[r²SCAN] amorphous In-Ga mixed oxide with a molar In-to-Ga ratio of 3:1, In atom (bonded to 6 O; 3.81 Å from the defect) at an O vacancy holding one H (charge +1; as H on metal; the missing O was bonded to 3 In and 1 Ga; nearest metals Ga at 1.7 Å, In at 2.2 Å, In at 2.5 Å, Ga at 3.3 Å and In at 3.4 Å) (remark: not checked against measurements; a learned potential made the glass; without the cell's charged background, about 0.2 eV higher per unit of positive charge; with the core hole its sign may differ): initial-state In 1s binding-energy shift (relative to its element's mean in the defect-free film) = -0.11 eV, initial-state In 1s binding-energy shift (relative to the same atom without the defect) = 0.07 eV
[r2SCAN on r2SCAN+rVV10 geometries] clean NiSi(010) surface (indexed in Pnma with b as the shortest axis), surface Si atom (bonded to 4 Ni and Si, and to C of the adsorbate; 0.1 Å above the adsorbate-free surface's top heavy atom; one of 2 alike) beside intact adsorbed thiophene, coverage = 0.89/nm2 (remark: the thin slab distorts; the surface is metastable, as it has a lower form): Bader charge of Si (ground state) = 0.84 e, Bader charge of Si (with the core hole, counting its charge) = -0.07 e, range of the initial-state Si 2p3/2 shifts over the like atoms (highest less lowest) = 0.16 eV
[HISS] interface-adjacent O vacancy in the SiO2/4H-SiC(11-20) heterostructure, 0.6 Å into the amorphous SiO2 from interface 2, at a site bonded to 1 C + 1 Si, Fermi level at the VBM of 4H-SiC, against O2 molecules (remark: one site in one model; not checked against measurements): formation energy (charge +2) = 2.16 eV, formation energy (charge +1) = 1.81 eV, formation energy (charge 0) = 3.40 eV
[transition-state theory on r2SCAN+rVV10] bare (100) face of TiN, reaction RuO4 → RuO3* + O* at a full inhibitor layer of ethanethiol (bound by EtSH → C2H5S* + ½ H2; 5.0 per nm²), at a gas pressure of 10 Pa, in a 1.78 nm² simulation cell (remark: not checked against measurements; from a constrained structure, not a true saddle; other bonds change too; the inhibitors move aside, over an unknown barrier; with estimated vibrations): log10 of the reverse rate constant in s⁻¹ (250 °C) = 11.6, log10 of the reaction probability per collision (250 °C) = 0.0